1. orthorhombic YRhC2 in Amm2, No. 38: r2SCAN product of resistivity and electron mean free path along the least favourable axis 48.3 ×10⁻¹⁶ Ω m²
2. trigonal NaCoZnH6 in P312, No. 149: r2SCAN electric field gradient Vzz at H 1.06 ×10²¹ V/m², electric field gradient asymmetry η at the hydrogen nucleus 0.54, H quadrupolar coupling magnitude 0.074 MHz, H NQR frequency ν_NQR (highest line) 0.065 MHz
3. RbNdSe2 in R-3m: r2SCAN+rVV10 bulk modulus 39 GPa
4. tetragonal Mg6In2Sn in P4_2/mnm, No. 136: r2SCAN (remark: metallic, and in good metals electrons carry most of the heat) B/G 2.58, longitudinal sound velocity 4.14 km s⁻¹, transverse elastic wave velocity vt 2.09 km s⁻¹, mean sound velocity vm 2.35 km s⁻¹, ΘD 246 K, minimum lattice thermal conductivity 0.58 W/m-K
5. HfAgAuZn in F-43m: r2SCAN Hf 5d PDOS per atom integrated over occupied states 3.5, centre of gravity of the occupied Hf 5d states with respect to the Fermi energy -2.65 eV, Ag 4d PDOS per atom integrated over occupied states 9.7, centre of gravity of the occupied Ag 4d states with respect to the Fermi energy -5.56 eV, Au 5d PDOS per atom integrated over occupied states 9.5, centre of gravity of the occupied Au 5d states with respect to the Fermi energy -5.38 eV
6. Y3In3ZrSe8 in R-3m: r2SCAN+rVV10 electric field gradient Vzz at Y 1.28 ×10²¹ V/m², electric field gradient asymmetry η at the yttrium nucleus 0.83, electric field gradient Vzz at In -2.66 ×10²¹ V/m², electric field gradient asymmetry η at the indium nucleus 0.04, In quadrupolar coupling magnitude 49.7 MHz, In NQR frequency ν_NQR (highest line) 8.29 MHz
7. Ag5AuF4 in Cm: r2SCAN B/G 7.21, longitudinal sound velocity 3.30 km s⁻¹, transverse elastic wave velocity vt 1.13 km s⁻¹, mean sound velocity vm 1.28 km s⁻¹, ΘD 151 K, minimum lattice thermal conductivity 0.48 W/m-K
8. LaRu2As2 in P4/nmm: r2SCAN ħω_p (intraband, unscreened) 3.78 eV, minimum unscreened plasma energy over polarizations 2.45 eV, lowest plasmon energy 16.66 eV, solar absorptance of an opaque sample 47 %, visible transmittance T_vis at a film thickness of 10 nm 29 %, width of the energy range where the principal components of Re ε differ in sign 0.00 eV
9. orthorhombic MgZnAl4 in Cmc2_1, No. 36: r2SCAN perceptual lightness L* 94, a* -1, CIELAB b* (+ yellow, − blue) -2, C*ab 2
10. orthorhombic Na4PbCl6 in Cmcm, No. 63: r2SCAN + spin-orbit coupling spin-orbit-induced spin splitting in the valence band 0.00 meV, valence-band spin-splitting constant 0.00 eV Å, conduction-band spin splitting 0.00 meV, conduction band spin splitting parameter αc 0.00 eV Å
11. tetragonal Y3Co2Pt in P4/mmm, No. 123: r2SCAN slope of ln(magnetic moment) vs. ln(volume) 1.26, inverse volume compressibility 89.2 GPa
12. monoclinic C7H5O2I in P2_1, No. 4: r2SCAN+rVV10 average atomic basin volume of carbon from Bader analysis 10.2 Å3, average atomic basin volume of hydrogen from Bader analysis 5.1 Å3, average atomic basin volume of oxygen from Bader analysis 16.7 Å3, average atomic basin volume of iodine from Bader analysis 42.7 Å3
13. monoclinic LiPbMgCl5 in C2/c, No. 15: r2SCAN+rVV10 average atomic basin volume of lithium from Bader analysis 3.4 Å3, average atomic basin volume of lead from Bader analysis 24.9 Å3, average atomic basin volume of magnesium from Bader analysis 5.5 Å3, average atomic basin volume of chlorine from Bader analysis 30.8 Å3
14. Ir3InB in Pm-3m, 193Ir Mössbauer spectrum: r2SCAN Ir Mössbauer isomer shift with respect to iridium metal -1.41 mm/s
15. trigonal TlCaScBr6 in P-31c, No. 163: r2SCAN+rVV10 shifted to the HSE06 gap refractive index in the long-wavelength limit 1.90, ion-clamped dielectric constant 3.61, refractive index n (λ = 589 nm) 1.96, long-wavelength birefringence 0.002, Δn at 589 nm 0.000, Abbe number 20
16. BaCaFeN2 in C2/m: r2SCAN bulk modulus 58 GPa